When CsCl-type RuHf is calculated with r²SCAN, the bulk modulus K is 209 GPa.